Simulation summary

non-bridging O with a dangling bond, bonded to one Si, near the SiO2/Si(001) interface of model 3, 5.3 Å into the amorphous SiO2 from interface 1, total charge 0, reaction: O-H → bare O + H on a nearby anion by RPBE + transition-state theory with a kT/h prefactor (remark: one path at one site in one model; not checked against measurements) → log10 of the zero-point-corrected forward rate per second (at 125 °C) -19.9, log10 of the zero-point-corrected forward rate per second (at 400 °C) -6.3, log10 of the zero-point-corrected reverse rate per second (at 125 °C) 9.3, log10 of the zero-point-corrected reverse rate per second (at 400 °C) 11.0
a Si dangling bond (backed by three O) near the interface of SiO2 on Si0.75Ge0.25(110) strained to Si, 4.3 Å into the amorphous SiO2 from interface 2, total charge 0, reaction: Si-H + HF → Si-F + H2 by r²SCAN + transition-state theory with a kT/h prefactor (remark: one path at one site in one model; not checked against measurements) → log10 of the zero-point-corrected forward rate per second (at 125 °C) -5.3, log10 of the zero-point-corrected forward rate per second (at 400 °C) 2.4
a Si dangling bond (backed by two Si and one O) near the interface of Al2O3 on Si(001), 0.6 Å into the Si from interface 1, the upper (001) face of Si against Al2O3, total charge -1, reaction: Si-H → H in one of that atom's back bonds by r²SCAN + transition-state theory with a kT/h prefactor (remark: one path at one site in one model; a carrier stays in the bands, so the reacting atoms have another charge; the same calculation in HSE06 missed its lab check) → log10 of the zero-point-corrected forward rate per second (at 125 °C) -11.5, log10 of the zero-point-corrected forward rate per second (at 400 °C) -1.3
N DB with two Ga back bonds and one Al back bond near the Si3N4/Al0.25Ga0.75N interfaces on the polar faces, 1.0 Å into the Al0.25Ga0.75N from interface 2, the N face, (000-1), of Al0.25Ga0.75N against Si3N4, total charge 0, reaction: N-H → bare N + H on a nearby anion by HISS + transition-state theory with a kT/h prefactor (remark: one path at one site in one model; the bonds that change differ from those named; not checked against measurements) → log10 of the zero-point-corrected forward rate per second (at 125 °C) 3.8, log10 of the zero-point-corrected forward rate per second (at 400 °C) 7.7, log10 of the zero-point-corrected reverse rate per second (at 125 °C) -1.0, log10 of the zero-point-corrected reverse rate per second (at 400 °C) 4.9
Ge•(Si₂Ge) dangling bond near the relaxed Si0.5Ge0.5(001)/SiO2 boundary, 1.4 Å into the Si0.5Ge0.5 from interface 1, total charge 0, reaction: Ge• + HF → Ge-F + H by HSE06 + transition-state theory with a kT/h prefactor (remark: one path at one site in one model; the released atom ends up bonded, not free; not checked against measurements) → log10 of the zero-point-corrected forward rate per second (at 125 °C) -7.3, log10 of the zero-point-corrected forward rate per second (at 400 °C) 1.2, log10 of the zero-point-corrected reverse rate per second (at 125 °C) -0.3, log10 of the zero-point-corrected reverse rate per second (at 400 °C) 5.3
Ga DB (Sb_2O back-bonded) near Al2O3/GaSb(001) with Ga termination, 0.2 Å into the GaSb from interface 1, the upper cation-terminated (001) face of GaSb against Al2O3, total charge 0, reaction: Ga• + H2O → Ga-OH + H by RPBE + transition-state theory with a kT/h prefactor (remark: one path at one site in one model; more than one step, with one saddle converged; the released atom ends up bonded, not free; the reactants have a lower arrangement; not checked against measurements) → log10 of the zero-point-corrected forward rate per second (at 125 °C) 9.7, log10 of the zero-point-corrected forward rate per second (at 400 °C) 11.3
V_O near the a-Al2O3/a-SiO2 interface, 2.6 Å into the amorphous Al2O3 from interface 1, total charge +2, reaction: H in the O vacancy + H on a nearby anion → the vacancy + H2 by HSE06 + transition-state theory with a kT/h prefactor (remark: one path at one site in one model; the H2 is bound to the site; not checked against measurements) → log10 of the zero-point-corrected forward rate per second (at 125 °C) 9.0, log10 of the zero-point-corrected forward rate per second (at 400 °C) 10.8
•Si≡Si3 defect near the HfO2/Si(001) interface, 0.6 Å into the Si from interface 1, the upper (001) face of Si against HfO2, total charge 0, reaction: Si-H + H2O → Si-OH + H2 by r²SCAN + transition-state theory with a kT/h prefactor (remark: one path at one site in one model; not checked against measurements) → log10 of the zero-point-corrected forward rate per second (at 125 °C) -7.6, log10 of the zero-point-corrected forward rate per second (at 400 °C) 1.0, log10 of the zero-point-corrected reverse rate per second (at 125 °C) -7.0, log10 of the zero-point-corrected reverse rate per second (at 400 °C) 1.4
a regular Si-N bond near the interface of nitrided SiO2 on the polar faces of 4H-SiC, 0.3 Å into the amorphous SiO2 from interface 1, the Si face, (0001), of 4H-SiC against nitrided SiO2, total charge 0, reaction: among the atoms of Si-N + HCl, a step that breaks Si-C and Cl-H and forms Si-Cl, Si-C and N-H by r²SCAN + transition-state theory with a kT/h prefactor (remark: one path at one site in one model; a more direct path may be much lower; more than one step, with one saddle converged; the reactants have a lower arrangement; not checked against measurements) → log10 of the zero-point-corrected forward rate per second (at 125 °C) 9.1, log10 of the zero-point-corrected forward rate per second (at 400 °C) 10.9
O vacancy near the amorphous SiO2/β-Ga2O3(-201) interface, 5.1 Å into the amorphous SiO2 from interface 1, total charge 0, reaction: Si-Si + H2 → Si-H + H-Si by r²SCAN+rVV10 + transition-state theory with a kT/h prefactor (remark: one path at one site in one model; the reactants have a lower arrangement; not checked against measurements) → log10 of the zero-point-corrected forward rate per second (at 125 °C) -9.0, log10 of the zero-point-corrected forward rate per second (at 400 °C) 0.2
near-interface Si dangling bond (back bonds: 2 Si, 1 O) in HfSiO4 on Si(001), 0.6 Å into the Si from interface 2, the lower (001) face of Si against HfSiO4, total charge 0, reaction: Si-H + H′2 → Si-H′ + HH′ by HSE06 + transition-state theory with a kT/h prefactor (remark: one path at one site in one model; this method missed its lab check) → log10 of the zero-point-corrected forward rate per second (at 125 °C) -12.0, log10 of the zero-point-corrected forward rate per second (at 400 °C) -1.6, log10 of the zero-point-corrected reverse rate per second (at 125 °C) -12.7, log10 of the zero-point-corrected reverse rate per second (at 400 °C) -2.0
a Ga dangling bond (backed by three As) near the interface of Al2O3 on In0.5Ga0.5As(110), 1.2 Å into the In0.5Ga0.5As from interface 1, the upper (110) face of In0.5Ga0.5As against Al2O3, total charge +1, reaction: Ga-H + H in a bond of the channel → bare Ga + H2 by HISS + transition-state theory with a kT/h prefactor (remark: one path at one site in one model; the bonds that change differ from those named; the reactants have a lower arrangement; not checked against measurements) → log10 of the zero-point-corrected forward rate per second (at 125 °C) 2.5, log10 of the zero-point-corrected forward rate per second (at 400 °C) 7.0
In dangling bond (back-bonded to two P and one O) near the Al2O3/In-terminated InP(001) interface, 0.5 Å into the InP from interface 1, the upper cation-terminated (001) face of InP against Al2O3, total charge 0, reaction: In-H → bare In + H in a nearby bond by RPBE + transition-state theory with a kT/h prefactor (remark: one path at one site in one model; the bonds that change differ from those named; not checked against measurements) → log10 of the zero-point-corrected forward rate per second (at 125 °C) -2.6, log10 of the zero-point-corrected forward rate per second (at 400 °C) 4.0, log10 of the zero-point-corrected reverse rate per second (at 125 °C) 7.2, log10 of the zero-point-corrected reverse rate per second (at 400 °C) 9.8
a Ge dangling bond (backed by two Ge and one Si) near the interface of SiO2 on relaxed Si0.25Ge0.75(001), 0.5 Å into the Si0.25Ge0.75 from interface 2, total charge 0, reaction: Ge• + HCl → Ge-Cl + H by RPBE + transition-state theory with a kT/h prefactor (remark: one path at one site in one model; a route with other bond changes is lower; not checked against measurements) → log10 of the zero-point-corrected forward rate per second (at 125 °C) -2.4, log10 of the zero-point-corrected forward rate per second (at 400 °C) 4.1
germanium dangling bond with two O back-bonds and one Ge back-bond near the GeO2/Ge(001) interface (model no. 2), 1.1 Å into the amorphous GeO2 from interface 1, total charge 0, reaction: Ge-H → bare Ge + H on a nearby anion by RPBE + transition-state theory with a kT/h prefactor (remark: one path at one site in one model; not checked against measurements) → log10 of the zero-point-corrected forward rate per second (at 125 °C) 4.1, log10 of the zero-point-corrected forward rate per second (at 400 °C) 8.0
an O vacancy near the interface of amorphous SiO2 on monolayer MoS2, 4.5 Å into the amorphous SiO2 from interface 1, total charge 0, reaction: Si-Si + H2 → Si-H + H-Si by r²SCAN+rVV10 + transition-state theory with a kT/h prefactor (remark: one path at one site in one model; may include a change elsewhere in the stack; not checked against measurements) → log10 of the zero-point-corrected forward rate per second (at 125 °C) -20.9, log10 of the zero-point-corrected forward rate per second (at 400 °C) -6.9, log10 of the zero-point-corrected reverse rate per second (at 125 °C) -20.5, log10 of the zero-point-corrected reverse rate per second (at 400 °C) -6.6